Calculated properties

ZrGa2Ge in Cmcm, (151) surface by r²SCAN -> work function Φ 4.04 eV
Nb3Ru (331) in Fm-3m, No. 225 by r²SCAN+rVV10 -> work function Φ 4.28 eV
Mo2P (100) in Pnma, No. 62 by r²SCAN -> work function Φ 4.13 eV
Sc2ZrN3 (010) in Immm, No. 71 by r²SCAN -> work function Φ 2.07 eV
FeCo2Zn (110) in Fm-3m, No. 225 by r²SCAN -> work function Φ 4.73 eV
Pd4Sn in I4/m, (001) surface by r²SCAN -> work function Φ 4.75 eV
V5B12 in P6/mmm, (0001) surface by r²SCAN -> work function Φ 6.53 eV
Fe2Pt3Al (0001) in P-3m1, No. 164 by r²SCAN -> work function Φ 4.90 eV
La2Au2In (111) in P4/mbm, No. 127 by r²SCAN+rVV10 -> work function Φ 3.20 eV
NdNiSi2 (111) in Cmcm, No. 63, ISPIN = 1 by r²SCAN -> work function Φ 3.99 eV
Rh4Ga2Al3 (103) in I4/mmm, No. 139 by r²SCAN -> work function Φ 4.15 eV
Tc3Co (001) in Pmmn, No. 59 by r²SCAN -> work function Φ 4.65 eV
Y2Zn (012) in Pnma, No. 62 by r²SCAN -> work function Φ 3.33 eV
Zn12As7Te2 in C2/m, (201) surface by r²SCAN -> work function Φ 5.17 eV
Pt2B (110) in Cmcm, No. 63 by r²SCAN+rVV10 -> work function Φ 5.30 eV
Ta2W2Co2PbSn (010) in Cmcm, No. 63 by r²SCAN -> work function Φ 4.15 eV
Pt6CuTe (100) in Fm-3m, No. 225 by r²SCAN+rVV10 -> work function Φ 5.11 eV
Fe3PtN in Pm-3m, (310) surface by r²SCAN -> work function Φ 4.24 eV
Mg2PtCu3 in R-3m, (10-11) surface by r²SCAN -> work function Φ 3.59 eV
Pd2CuHg2 (001) in I4/mmm, No. 139 by r²SCAN -> work function Φ 4.07 eV
NiPt5GaAl (111) in P4/mmm, No. 123 by r²SCAN -> work function Φ 4.89 eV
Sc2HfTaRu4 in R-3m, (11-20) surface by r²SCAN -> work function Φ 4.20 eV
Re3MnGa2Al2Si4 (100) in P4mm, No. 99, ISPIN = 1 by r²SCAN -> work function Φ 4.23 eV
Ti4AgGa7Al4 (112) in Pmmm, No. 47 by r²SCAN -> work function Φ 4.27 eV
L10 PtZn (102) by r²SCAN -> work function Φ 4.68 eV
Hg2TiTeS (0001) in P-3m1, No. 164 by r²SCAN -> work function Φ 5.75 eV
A15 Mo3Ge (111) in Pm-3n, No. 223 by r²SCAN -> work function Φ 4.14 eV
Mg2Zn in Ibam, (130) surface by r²SCAN -> work function Φ 3.80 eV
Ti3O (22-41) in P6/mmm, No. 191 by r²SCAN -> work function Φ 3.16 eV
YMn2B2C (103) in I4/mmm, No. 139 by r²SCAN -> work function Φ 3.42 eV
Sc2Pt2SnSb in P-4m2, (113) surface by r²SCAN -> work function Φ 4.10 eV
LiCuAl (11-20) in P-3m1, No. 164 by r²SCAN -> work function Φ 3.65 eV